Calculated properties

| Compound | Symmetry | Case | Method | Remark | Result |
|---|---|---|---|---|---|
| Cd2ZnS2Te | P3m1 | neutral Cd vacancy (site 1 of 4), 36-atom cell | DFT-PBEsol | - | theoretical widest gap near the Fermi level 0.726 eV; theoretical gap between filled and empty levels 0.000 eV |
| Mg2La3Au3Sn | Amm2 | Zn substituting for Mg, 1 in 8 | DFT-HSE06 | doubtful: it includes the strain energy of another functional's geometry | substitution energy 0.19 eV |
| Sn₃AgHf₅ | P6₃/mcm | titanium substituting for hafnium (Ti_Hf) (7-fold site), 1 in 20 | r2SCAN+SOC | doubtful: it includes the strain energy of another functional's geometry | substitution energy 0.12 eV |
| ZnMgS₂ | I4̄2d | neutral magnesium-on-zinc antisite (Mg_Zn), 32-atom cell, from the pure elements | DFT (LDA) | doubtful: it includes the strain energy of another functional's geometry | formation energy -1.44 eV |